First-principles data

Within PBEsol, Be2HgZnSe4 [Cm] (+3.6% shear strain between [100] and [010]) (remark: doubtful) is found to have a static k value of 12.